DFT results

[r2SCAN+rVV10] hexagonal GaInO₃: interband spacing to the next-higher band at the electron band edge = 2.38 eV, smallest energy separation to the next band among states near the valence band maximum = 0.02 eV, hole effective mass in the lightest direction = 1.50 m_e, mh* along the heaviest direction = 4.08 m_e, abs(Ev↑ − Ev↓) = 0.00 eV, VB1–VB2 splitting at the VBM = 0.30 eV
[r2SCAN+rVV10] Bi₂Se [P-3m1, no. 164]: formation energy from the elements = -0.2 eV per atom
[DFT-r2SCAN] SnCaBa [Pnma, no. 62]: bulk modulus K = 30 GPa
[DFT (LDA)] lutetium pyrogermanate [C2/m, no. 12]: mass density = 6.99 g/cc, energy relative to competing phases = 86 meV atom⁻¹
[the study of doping limits (r2SCAN+rVV10, against HSE06's band edges)] Li₈As₂Se [R-3m, no. 166]: EF − EV at the p-type doping limit = -0.12 eV, CBM energy minus n-type Fermi-level pinning energy = -0.069 eV
[PET-MAD corrected by r2SCAN] Rh₂SrB₂ [Fddd, no. 70], temperature: 1600: max(αa, αb, αc) − min(αa, αb, αc) for 300–1600 K (MD, DFT-corrected potential) = 8.4 10⁻⁶/K
[r2SCAN+rVV10, against HSE06's band edges] CdHg₂Te₂S [Cmc2₁, no. 36], interstitial H atom (Hᵢ): ΔE_form(H_i, q = +1) at the VBM = 0.57 eV
[r2SCAN+rVV10] TiNb2C2 [C2/c]: magnetic moment per atom = 0.0 μ_B/atom
[DFT-r2SCAN] CoBe₁₅O₁₆ (010) surface [Cm, no. 8]: specific surface energy = 1.5 J/m²
[r2SCAN+U] MnZnSi₂O₆ (010) surface [C2/c, no. 15]: IP = 5.9 eV
[DFT-PBEsol] chromium tetraphosphide [C2/c, no. 15]: magnetic moment per atom = 0.0 μ_B/atom
[DFT-r2SCAN] NbTi₂C₃ [Pnma, no. 62], S at infinite dilution: ΔH_sol(S on C site) = -0.99 eV, E_sol(S_C) at the solubility limit = 1.40 eV, relaxation volume of S on the C site = 9.5 Å^3
[DFT-r2SCAN] AlGa₂Mn₅ (100) surface [I4/mmm, no. 139]: E_vac − EF = 4.5 eV
[r2SCAN+rVV10] GaSb₂Te₂Cl₄ [P-1, no. 2]: magnetic moment per atom = 0.0 μ_B/atom
[DFT-HSE06] AuLaO₂ [P6₃/mmc, no. 194]: calculated energy gap = 3.8 eV
[DFT-HSE06] LuBiTe3 [R3m]: calculated minimum direct band gap = 1.42 eV